Calculated properties

[r2SCAN + spin-orbit coupling] C16H11Cl4CsO6 in P-1, electrons in the conduction band: Seebeck coefficient (1e+18 cm⁻³ doping, 600 K) = -721 μV K⁻¹, Seebeck coefficient (1e+19 cm⁻³ doping, 600 K) = -523 μV K⁻¹, Seebeck coefficient (1e+20 cm⁻³ doping, 600 K) = -325 μV K⁻¹, Seebeck coefficient (1e+21 cm⁻³ doping, 600 K) = -130 μV K⁻¹
[r2SCAN+U and HSE06] Co1 Mg2 Nb2 O8 in C2/c: ν of the strongest IR band = 668 cm-1, integrated intensity of the strongest infrared absorption band = 1670 km/mol, total intensity of the IR-active modes = 13201 km/mol, highest polar LO phonon frequency = 865 cm-1